Calculated properties

## BiMg2TaO6 (bismuth magnesium tantalum oxide) in R3, (02-21) facet
r2SCAN meta-GGA results
remark: perhaps lowered by a distortion
specific surface energy: 1.00 J/m2

## NbO-type ReN(1 0 0), slab: large
learned potential, on a structure that it relaxed and DFT didn't results
MLIP adsorption energy of H (MLIP-relaxed structure, no DFT relaxation): -0.53 eV
MLIP adsorption energy of N (MLIP-relaxed structure, no DFT relaxation): -0.20 eV
adsorption energy of H relative to that of N from a machine-learned potential, on a structure relaxed with that potential rather than DFT: -0.33 eV